Computed values

We ran transition-state theory on r2SCAN+rVV10 on bis(ethylcyclopentadienyl)ruthenium adsorbed on a full inhibitor layer of phenylphosphonic acid (bound by PhPO3H2 → PC6H6O3* + ½ H2; 4.5 per nm²), less one molecule per cell, on TiN (100), bare (1.78 nm² cell) (remark: not checked against measurements; with estimated vibrations) and found that its Arrhenius desorption activation energy of the intact molecule at 250 °C is 0.60 eV, its log₁₀ of the Arrhenius prefactor for desorption of the intact molecule, in s⁻¹, at 250 °C is 18.2, its 150 °C rate constant for desorption as the intact molecule, as log10(k/s⁻¹) is 11.1 and its 250 °C rate constant for desorption as the intact molecule, as log10(k/s⁻¹) is 12.5.

When GaCl3 adsorbed on a full inhibitor layer of (dimethylamino)trimethylsilane (bound by SiMe3(NMe2) + H* → SiC3H9* + C2H7N; 2.5 per nm²), less one molecule per cell, on amorphous HfO$_2$ with 6.7 OH/nm² (1.19 nm² cell) is calculated with transition-state theory on ωB97M-V//r2SCAN+rVV10 (remark: not checked against measurements; one patch of a glass that a learned potential made; with estimated vibrations), the Arrhenius desorption activation energy of the intact molecule at 250 °C is 1.96 eV, the 150 °C rate constant for desorption as the intact molecule, as log10(k/s⁻¹) is -5.2, the 250 °C rate constant for desorption as the intact molecule, as log10(k/s⁻¹) is -0.8 and the 350 °C rate constant for desorption as the intact molecule, as log10(k/s⁻¹) is 2.3.

We ran transition-state theory on optB88-vdW//r2SCAN+rVV10 on bis(ethylcyclopentadienyl)ruthenium adsorbed on a full inhibitor layer of (dimethylamino)trimethylsilane (bound by SiMe3(NMe2) → SiC5H14N* + ½ H2; 2.0 per nm²), less one molecule per cell, on bare Rh(111) slab (0.99 nm² cell) (remark: not checked against measurements; crowded by its periodic images; its electronic state is in doubt; r2SCAN+rVV10's magnetism here may be an artefact; with estimated vibrations) and found that its Arrhenius desorption activation energy of the intact molecule at 250 °C is 1.11 eV, its 150 °C rate constant for desorption as the intact molecule, as log10(k/s⁻¹) is 5.0, its 250 °C rate constant for desorption as the intact molecule, as log10(k/s⁻¹) is 7.5 and its 350 °C rate constant for desorption as the intact molecule, as log10(k/s⁻¹) is 9.2.

We ran transition-state theory on optB88-vdW//r2SCAN+rVV10 on bis(ethylcyclopentadienyl)ruthenium adsorbed on a full inhibitor layer of benzenethiol (bound by PhSH → C6H5S* + ½ H2; 1.9 per nm²) on bare Ru(0001) slab (1.57 nm² cell) (remark: not checked against measurements; with estimated vibrations) and found that its Arrhenius desorption activation energy of the intact molecule at 250 °C is 0.81 eV, its 150 °C rate constant for desorption as the intact molecule, as log10(k/s⁻¹) is 8.6, its 250 °C rate constant for desorption as the intact molecule, as log10(k/s⁻¹) is 10.5 and its 350 °C rate constant for desorption as the intact molecule, as log10(k/s⁻¹) is 11.7.

We ran transition-state theory on optB88-vdW//r2SCAN+rVV10 on bis(cyclopentadienyl)ruthenium adsorbed on bare W-terminated (0001) WC (0.88 nm² cell) (remark: not checked against measurements; a lower, reacted state exists; the adsorbed molecule has a nearly broken bond) and found that its Arrhenius desorption activation energy of the intact molecule at 250 °C is 1.99 eV, its 150 °C rate constant for desorption as the intact molecule, as log10(k/s⁻¹) is -5.2, its 250 °C rate constant for desorption as the intact molecule, as log10(k/s⁻¹) is -0.6, its 350 °C rate constant for desorption as the intact molecule, as log10(k/s⁻¹) is 2.5 and its 450 °C rate constant for desorption as the intact molecule, as log10(k/s⁻¹) is 4.6.

When bis(ethylcyclopentadienyl)ruthenium adsorbed on a full inhibitor layer of butylphosphonic acid (bound by BuPO3H2 + OH* → PC4H10O3* + H2O; 3.4 per nm²), less one molecule per cell, on a-MoO$_3$ with 4.1 OH/nm² (Mo native oxide model) (1.46 nm² cell) is calculated with transition-state theory on r2SCAN+rVV10 (remark: not checked against measurements; may be too low, as electrons probably enter the slab's coarsely sampled conduction band; one patch of a glass that a learned potential made; the reference layer relaxed to a lower form; with estimated vibrations), the Arrhenius desorption activation energy of the intact molecule at 250 °C is 0.96 eV, the log₁₀ of the Arrhenius prefactor for desorption of the intact molecule, in s⁻¹, at 250 °C is 18.2, the 150 °C rate constant for desorption as the intact molecule, as log10(k/s⁻¹) is 6.8, the 250 °C rate constant for desorption as the intact molecule, as log10(k/s⁻¹) is 9.0 and the 350 °C rate constant for desorption as the intact molecule, as log10(k/s⁻¹) is 10.5.

We ran transition-state theory on ωB97M-V//r2SCAN+rVV10 on (cyclopentadienyl)indium adsorbed on a full inhibitor layer of aniline (bound by aniline + OH* → C6H6N* + H2O; 4.5 per nm²), less one molecule per cell, on amorphous Al$_2$O$_3$ with 7.2 OH/nm² (1.11 nm² cell) (remark: not checked against measurements; one patch of a glass that a learned potential made; the slab has a lower form; with estimated vibrations) and found that its Arrhenius desorption activation energy of the intact molecule at 250 °C is 0.38 eV, its 150 °C rate constant for desorption as the intact molecule, as log10(k/s⁻¹) is 11.5, its 250 °C rate constant for desorption as the intact molecule, as log10(k/s⁻¹) is 12.4 and its 350 °C rate constant for desorption as the intact molecule, as log10(k/s⁻¹) is 13.0.

We ran transition-state theory on rev-vdW-DF2//r2SCAN+rVV10 on MoCl5 adsorbed on a full inhibitor layer of acetone (bound by acetone → C3H5O* + ½ H2; 4.7 per nm²) on bare W(110) (1.48 nm² cell) (remark: not checked against measurements; each molecule is taken to wait as the bound ion; the adsorbed precursor is ionized, so this holds only at about one per cell; with estimated vibrations) and found that its Arrhenius desorption activation energy of the intact molecule at 400 °C is 1.39 eV, its 250 °C rate constant for desorption as the intact molecule, as log10(k/s⁻¹) is 3.4, its 400 °C rate constant for desorption as the intact molecule, as log10(k/s⁻¹) is 6.5 and its 550 °C rate constant for desorption as the intact molecule, as log10(k/s⁻¹) is 8.3.

When MoCl5 adsorbed on a full inhibitor layer of phenylphosphonic acid (bound by PhPO3H2 → PC6H6O3* + ½ H2; 2.0 per nm²), less one molecule per cell, on bare Mo(110) slab (1.54 nm² cell) is calculated with transition-state theory on rev-vdW-DF2//r2SCAN+rVV10 (remark: not checked against measurements; its electronic state is in doubt; with estimated vibrations), the Arrhenius desorption activation energy of the intact molecule at 400 °C is 6.48 eV, the 250 °C rate constant for desorption as the intact molecule, as log10(k/s⁻¹) is -44.4, the 400 °C rate constant for desorption as the intact molecule, as log10(k/s⁻¹) is -30.5 and the 550 °C rate constant for desorption as the intact molecule, as log10(k/s⁻¹) is -21.6.

When MoCl5 adsorbed on a full inhibitor layer of (dimethylamino)dimethyl(3,3,3-trifluoropropyl)silane (bound by SiMe2(C2H4CF3)(NMe2) + H* → SiC5H10F3* + C2H7N; 2.1 per nm²), less one molecule per cell, on amorphous SiO$_2$ with 4.1 OH/nm² (1.45 nm² cell) is calculated with transition-state theory on r2SCAN+rVV10 (remark: not checked against measurements; one patch of a glass that a learned potential made; the slab has a lower form; with estimated vibrations), the Arrhenius desorption activation energy of the intact molecule at 400 °C is 0.89 eV, the log₁₀ of the Arrhenius prefactor for desorption of the intact molecule, in s⁻¹, at 400 °C is 17.8, the 250 °C rate constant for desorption as the intact molecule, as log10(k/s⁻¹) is 9.2, the 400 °C rate constant for desorption as the intact molecule, as log10(k/s⁻¹) is 11.2 and the 550 °C rate constant for desorption as the intact molecule, as log10(k/s⁻¹) is 12.4.

We ran transition-state theory on r2SCAN+rVV10 on H2 adsorbed on native W oxide modelled as amorphous WO$_3$ at an OH density of 4.1 nm⁻², after the reaction O-H* + MoOF$_4$ → O-MoOF$_3$* + HF (1.46 nm² cell) (remark: not checked against measurements; one patch of a glass that a learned potential made; the precursor's own reaction is doubtful) and found that its Arrhenius desorption activation energy of the intact molecule at 250 °C is 0.02 eV, its log₁₀ of the Arrhenius prefactor for desorption of the intact molecule, in s⁻¹, at 250 °C is 12.4, its 150 °C rate constant for desorption as the intact molecule, as log10(k/s⁻¹) is 12.1, its 250 °C rate constant for desorption as the intact molecule, as log10(k/s⁻¹) is 12.2, its 350 °C rate constant for desorption as the intact molecule, as log10(k/s⁻¹) is 12.2 and its 450 °C rate constant for desorption as the intact molecule, as log10(k/s⁻¹) is 12.2.

When tricarbonyl(trimethylenemethane)ruthenium adsorbed on a full inhibitor layer of 3-hexyne (bound by hexyne + H* → C6H11*; 2.8 per nm²), less one molecule per cell, on model of the native oxide film on cobalt, wurtzite CoO(0001) with bridging OH at a surface density of 5.7 nm⁻² (1.40 nm² cell) is calculated with transition-state theory on optB88-vdW//r2SCAN+rVV10 (remark: not checked against measurements; this method nearly closes the oxide's gap; with estimated vibrations), the Arrhenius desorption activation energy of the intact molecule at 250 °C is 0.69 eV, the 150 °C rate constant for desorption as the intact molecule, as log10(k/s⁻¹) is 9.3, the 250 °C rate constant for desorption as the intact molecule, as log10(k/s⁻¹) is 10.9 and the 350 °C rate constant for desorption as the intact molecule, as log10(k/s⁻¹) is 12.0.

We ran transition-state theory on ωB97M-V//r2SCAN+rVV10 on HfCl4 adsorbed on NH$_2$/H-terminated Si(100)-(2×1) (one of each per dimer, all NH$_2$ on the same side of the dimer row) (1.18 nm² cell) (remark: not checked against measurements) and found that its Arrhenius desorption activation energy of the intact molecule at 250 °C is 1.92 eV, its 150 °C rate constant for desorption as the intact molecule, as log10(k/s⁻¹) is -4.5, its 250 °C rate constant for desorption as the intact molecule, as log10(k/s⁻¹) is -0.1, its 350 °C rate constant for desorption as the intact molecule, as log10(k/s⁻¹) is 2.8 and its 450 °C rate constant for desorption as the intact molecule, as log10(k/s⁻¹) is 5.0.

We ran transition-state theory on optB88-vdW//r2SCAN+rVV10 on MoO2Cl2 adsorbed on a full inhibitor layer of bis(dimethylamino)dimethylsilane (bound by SiMe2(NMe2)2 → SiC4H12N* + C2H6N*; 1.3 per nm²) on clean (001) surface of C54-type TiSi$_2$ (1.57 nm² cell) (remark: not checked against measurements; the slab has a lower form; with estimated vibrations) and found that its Arrhenius desorption activation energy of the intact molecule at 400 °C is 4.50 eV, its 250 °C rate constant for desorption as the intact molecule, as log10(k/s⁻¹) is -25.5, its 400 °C rate constant for desorption as the intact molecule, as log10(k/s⁻¹) is -15.8 and its 550 °C rate constant for desorption as the intact molecule, as log10(k/s⁻¹) is -9.7.

When tris(acetylacetonato)iridium adsorbed on a-Si$_3$N$_4$ surface bearing 4.3 NH$_2$ groups and 4.3 NH groups per nm² (2.33 nm² cell) is calculated with transition-state theory on HSE06-D3(BJ)//r2SCAN+rVV10 (remark: not checked against measurements; one patch of a glass that a learned potential made; the slab has a lower form), the Arrhenius desorption activation energy of the intact molecule at 250 °C is 1.13 eV, the 150 °C rate constant for desorption as the intact molecule, as log10(k/s⁻¹) is 5.8, the 250 °C rate constant for desorption as the intact molecule, as log10(k/s⁻¹) is 8.4, the 350 °C rate constant for desorption as the intact molecule, as log10(k/s⁻¹) is 10.1 and the 450 °C rate constant for desorption as the intact molecule, as log10(k/s⁻¹) is 11.3.

We ran transition-state theory on r2SCAN+rVV10 on MoO2Cl2 adsorbed on hydroxylated rutile SnO2(110), with 4.7 terminal OH and 4.7 bridging OH per nm² (1.29 nm² cell) (remark: not checked against measurements; sensitive to the slab's thickness) and found that its Arrhenius desorption activation energy of the intact molecule at 250 °C is 0.94 eV, its log₁₀ of the Arrhenius prefactor for desorption of the intact molecule, in s⁻¹, at 250 °C is 17.7, its 150 °C rate constant for desorption as the intact molecule, as log10(k/s⁻¹) is 6.4, its 250 °C rate constant for desorption as the intact molecule, as log10(k/s⁻¹) is 8.6, its 350 °C rate constant for desorption as the intact molecule, as log10(k/s⁻¹) is 10.0 and its 450 °C rate constant for desorption as the intact molecule, as log10(k/s⁻¹) is 11.0.

We ran transition-state theory on optB88-vdW//r2SCAN+rVV10 on bis(ethylcyclopentadienyl)ruthenium adsorbed on a full inhibitor layer of trimethoxy(propyl)silane (bound by Si(nPr)(OMe)3 → SiC6H15O3* + ½ H2; 1.4 per nm²) on bare Co(0001) (1.47 nm² cell) (remark: not checked against measurements; the inhibitors move aside, over an unknown barrier; with estimated vibrations) and found that its Arrhenius desorption activation energy of the intact molecule at 250 °C is 1.04 eV, its 150 °C rate constant for desorption as the intact molecule, as log10(k/s⁻¹) is 5.8, its 250 °C rate constant for desorption as the intact molecule, as log10(k/s⁻¹) is 8.2 and its 350 °C rate constant for desorption as the intact molecule, as log10(k/s⁻¹) is 9.8.

We ran transition-state theory on r2SCAN+rVV10 on MoCl5 adsorbed on wurtzite ZnO(0001) surface hydroxylated with 5.6 OH/nm² at bridging sites (1.08 nm² cell) (remark: not checked against measurements; includes a rearrangement of the surface; the polar slab has an unscreened field) and found that its Arrhenius desorption activation energy of the intact molecule at 250 °C is 4.68 eV, its log₁₀ of the Arrhenius prefactor for desorption of the intact molecule, in s⁻¹, at 250 °C is 17.9, its 150 °C rate constant for desorption as the intact molecule, as log10(k/s⁻¹) is -37.9, its 250 °C rate constant for desorption as the intact molecule, as log10(k/s⁻¹) is -27.2, its 350 °C rate constant for desorption as the intact molecule, as log10(k/s⁻¹) is -20.0 and its 450 °C rate constant for desorption as the intact molecule, as log10(k/s⁻¹) is -14.7.

When bis(ethylcyclopentadienyl)ruthenium adsorbed on bare Ir(111) slab (1.02 nm² cell) is calculated with transition-state theory on optB88-vdW//r2SCAN+rVV10 (remark: not checked against measurements; crowded by its periodic images; the adsorbed molecule has a nearly broken bond), the Arrhenius desorption activation energy of the intact molecule at 250 °C is 2.49 eV, the 150 °C rate constant for desorption as the intact molecule, as log10(k/s⁻¹) is -10.2, the 250 °C rate constant for desorption as the intact molecule, as log10(k/s⁻¹) is -4.5, the 350 °C rate constant for desorption as the intact molecule, as log10(k/s⁻¹) is -0.7 and the 450 °C rate constant for desorption as the intact molecule, as log10(k/s⁻¹) is 2.0.

We ran transition-state theory on r2SCAN+rVV10 on tricarbonyl(trimethylenemethane)ruthenium adsorbed on a full inhibitor layer of acetylacetone (enol) (bound by Hacac + OH* → C5H7O2* + H2O; 2.5 per nm²), less one molecule per cell, on non-crystalline RuO$_2$ skin on Ru(0001) carrying 3.8 OH groups per nm² (native oxide of ruthenium, modelled) (1.57 nm² cell) (remark: not checked against measurements; one patch of a glass that a learned potential made; with estimated vibrations) and found that its Arrhenius desorption activation energy of the intact molecule at 250 °C is 0.78 eV, its log₁₀ of the Arrhenius prefactor for desorption of the intact molecule, in s⁻¹, at 250 °C is 17.6, its 150 °C rate constant for desorption as the intact molecule, as log10(k/s⁻¹) is 8.2, its 250 °C rate constant for desorption as the intact molecule, as log10(k/s⁻¹) is 10.0 and its 350 °C rate constant for desorption as the intact molecule, as log10(k/s⁻¹) is 11.2.

When MoCl5 adsorbed on a full inhibitor layer of butylphosphonic acid (bound by BuPO3H2 → PC4H10O3* + ½ H2; 5.2 per nm²) on bare cubic TaN(100), distorted (1.54 nm² cell) is calculated with transition-state theory on r2SCAN+rVV10 (remark: not checked against measurements; each molecule is taken to wait as the bound ion; its electronic state is in doubt; the adsorbed precursor is ionized, so this holds only at about one per cell; the ideal slab's distortion is peculiar to this cell; with estimated vibrations), the Arrhenius desorption activation energy of the intact molecule at 400 °C is 2.05 eV, the log₁₀ of the Arrhenius prefactor for desorption of the intact molecule, in s⁻¹, at 400 °C is 16.8, the 250 °C rate constant for desorption as the intact molecule, as log10(k/s⁻¹) is -3.0, the 400 °C rate constant for desorption as the intact molecule, as log10(k/s⁻¹) is 1.5 and the 550 °C rate constant for desorption as the intact molecule, as log10(k/s⁻¹) is 4.3.

We ran transition-state theory on optB88-vdW//r2SCAN+rVV10 on dimethylbis(methylcyclopentadienyl)hafnium adsorbed on bare Cu(111) slab (1.48 nm² cell) (remark: not checked against measurements) and found that its Arrhenius desorption activation energy of the intact molecule at 250 °C is 0.97 eV, its 150 °C rate constant for desorption as the intact molecule, as log10(k/s⁻¹) is 5.4, its 250 °C rate constant for desorption as the intact molecule, as log10(k/s⁻¹) is 7.7, its 350 °C rate constant for desorption as the intact molecule, as log10(k/s⁻¹) is 9.1 and its 450 °C rate constant for desorption as the intact molecule, as log10(k/s⁻¹) is 10.2.

When RuO4 adsorbed on Ge(100)-(2×1) with two H per dimer, one on each dimer atom (1.28 nm² cell) is calculated with transition-state theory on r2SCAN+rVV10 (remark: not checked against measurements; an electron probably moves on adsorption), the Arrhenius desorption activation energy of the intact molecule at 250 °C is 0.50 eV, the log₁₀ of the Arrhenius prefactor for desorption of the intact molecule, in s⁻¹, at 250 °C is 15.2, the 150 °C rate constant for desorption as the intact molecule, as log10(k/s⁻¹) is 9.3, the 250 °C rate constant for desorption as the intact molecule, as log10(k/s⁻¹) is 10.4, the 350 °C rate constant for desorption as the intact molecule, as log10(k/s⁻¹) is 11.2 and the 450 °C rate constant for desorption as the intact molecule, as log10(k/s⁻¹) is 11.7.